Crystal	Case	Method	Remark	¹⁷O quadrupole coupling constant (C_Q) [MHz]
a-InGaZnO4	O atom (bonded to 2 In and 2 Ga; to 2 In and 1 Ga without the defect; 3.98 Å from the defect) at interstitial H (charge -1; as a hydroxyl; nearest metals Ga at 2.4 Å, Zn at 2.6 Å, In at 2.8 Å, Ga at 3.1 Å and Zn at 3.3 Å)	HSE06 on r2SCAN geometries	such values missed their lab check; a learned potential made the glass; metals trap two of the electrons, and in HSE06 such forms are almost never as stable as charge +1; includes a lasting rearrangement of the glass	3.17